According to DFT (PBEsol), Au10SrBa [P6/mmm] (-0.8% uniaxial strain parallel to [0001]) has a density of electronic states g(E) within roughly 0.4 eV on either side of the Fermi level of 0.379 states/eV per atom.